We ran r2SCAN+rVV10 on B2PN [Amm2] and found that its Γ-point frequency of the computational cell's topmost phonon branch is 1263 cm-1.
Experimentally, CsBH4 (Fm-3m) has a formation enthalpy of -63 kcal/mol. When cesium borohydride (CsBH4) [No. 216] is calculated with PET-OMAD-S (machine-learned potential), the enthalpy of formation is -0.41 eV/atom.
We ran BLYP on SnCdK2S4 [No. 121] (remark: doubtful: it includes the strain energy of another functional's geometry) and found that its enthalpy of formation is -0.84 eV/atom.
We ran DFT-r2SCAN on Zr6C2N [No. 162] and found that its unit cell dimension a is 5.734 Å, its lattice parameter c is 5.387 Å, its ρ is 6.337 g cm⁻³ and its nearest-neighbor distance averaged over all atoms is 2.289 Å.
We ran DFT-PBEsol on CsSbS2 [No. 160] and found that its θ_D from the mean sound velocity is 236.1 K.
When La4Se3SF4 [Fmm2] is calculated with vdW-DF2, the orientationally averaged effective hole mass (harmonic average) is 0.638 m_e and the enthalpy of mixing ΔH_mix from the P-6m2 end members LaSF and LaSeF is 5.038 meV/atom.
We ran DFT-HSE06 on zircon-type yttrium arsenate [No. 141] and found that its calculated E_g is 5.98 eV.
We ran DFT (LDA) on silicon ditelluride (SiTe2) [No. 72] and found that its atomic volume is 32.2 Å³ per atom.
We ran r2SCAN+D3(BJ) on BiYSe2F2 [No. 6] and found that its atomic volume is 20.2 Å³ per atom.
We ran DFT-PBEsol on Ca4GeP [No. 123] (remark: without LO-TO splitting) and found that its maximum zone-center phonon frequency (no LO-TO splitting) is 226 cm-1.
When Tl2MgSrCl6 [No. 148] is calculated with DFT-r2SCAN (remark: without LO-TO splitting), the maximum zone-center phonon frequency (no LO-TO splitting) is 265 cm-1.
When bismuth selenobromide (BiSeBr) [No. 186] (under biaxial strain of +2.25% in the (0001) plane) is calculated with rVV10, the strain energy E_s is 5.742 meV/atom and the mean in-plane normal stress in the tension-positive convention is 1.237 GPa.
We ran DFT-r2SCAN on ZrMo2O8 [Pmn21] (+1.6% biaxial strain in the (001) plane) and found that its d_max from O to its first coordination shell is 2.049 Å and its (001) out-of-plane strain is -1.001 %.
When magnesium aluminate spinel [No. 227] (uniaxial [111] strain of +2.4%, laterally clamped) is calculated with DFT-r2SCAN, the nearest-neighbor distance averaged over all atoms is 1.932 Å, the min. Al–1NN distance is 1.921 Å and the d_max from Al to its first coordination shell is 1.937 Å.
When ZrTa2W3 [P2/m] is calculated with DFT-r2SCAN, the electron-phonon coupling strength λ is 0.722 and the electronic MFP λ_e (T = 300 K) is 4.814 nm.
We ran PET-OMat-S (machine-learned potential) on Li2Na2Cs4TeSe3 [No. 42] and found that its atomic volume is 34.3 Å³ per atom.
As measured, ZnTe (cubic, F-43m) has a band gap of 2.26 eV (300 K). We ran DFT-HSE06 on zinc telluride (ZnTe) [No. 59] and found that its calculated direct band gap is 2.149 eV.
When Rh3ZrB [No. 221] is calculated with DFT-r2SCAN, the enthalpy of formation is -0.80 eV/atom.
When ordered ZnS0.75Te0.25 [No. 8] is calculated with DFT-PBEsol, the atomic volume is 21.2 Å³ per atom.
We ran PET-OMat-S (machine-learned potential) on L10 PdMn [No. 123] (uniaxial strain ∥ [110]: -0.75%) and found that its Γ-point frequency of the computational cell's topmost phonon branch is 200.1 cm-1, its strain energy E_s is 0.093 meV/atom and its σ (uniaxial, tension positive) is -0.054 GPa.
When SnHgCu2Se3Te [No. 8] (under biaxial strain of -1% in the (010) plane) is calculated with DFT-PBEsol, the atomic volume is 25.1 Å³ per atom.
When CaN6 [No. 70] (keeping the SrN6 lattice) is calculated with DFT-HSE06, the calculated E_g is 4.64 eV.
When ordered W0.75Mo0.25Se2 [No. 187] (+2.4% (0001) biaxial strain, out-of-plane dimension fixed) is calculated with TASK, the calculated direct band gap is 1.132 eV.
When PtV5 [No. 65] is calculated with PET-OMat-S (machine-learned potential), the compression modulus is 200 GPa.